DFT results

* Au4Sb4P8IF47 [P1]: HSE06+D3 volume per atom 16.9 Å3/atom